Compound & Case & Method & Remark & Binding energy relative to interstitial H 6.0 Å into amorphous InGaZnO$_{4}$, bound positive, Fermi level at the amorphous InGaZnO$_{4}$ valence band edge [eV] \\
\hline
substitutional Fe on an Ga site with added H near the amorphous SiO$_{2}$/amorphous InGaZnO$_{4}$ interface & 2.6 Å into the a-InGaZnO$_{4}$ from interface 1 & DFT-r2SCAN & one site in one model; includes a wider rearrangement of the stack; not checked against measurements & 0.08 \\